First-principles data

| Formula | Space group | Case | Functional | Result |
|---|---|---|---|---|
| β-cristobalite silica | I-42d, no. 122 | ε_biax = +0.5% in the (001) plane | non-SCC DFTB (tight binding) | E_strain 0.086 meV per atom; average in-plane normal stress (+ tensile, − compressive) 0.196 GPa |
| Cl5Cs3Zn | I4/mcm, no. 140 | +1.5% [110] uniaxial strain | PBEsol | E_strain 0.294 meV per atom; uniaxial stress (tension positive) 0.252 GPa |
| ordered Ga1.5Al0.5O3 | Cm, no. 8 | ε_biax = -1.5% in the (010) plane | PBEsol | E_strain 5.882 meV per atom; average in-plane normal stress (+ tensile, − compressive) -5.891 GPa |
| Cu2O | Pn-3m | +0.75% uniaxial strain along [001] | MACE-MPA-0+D3(BJ) (machine-learned potential) | E_strain 0.070 meV per atom; uniaxial stress (tension positive) 0.230 GPa |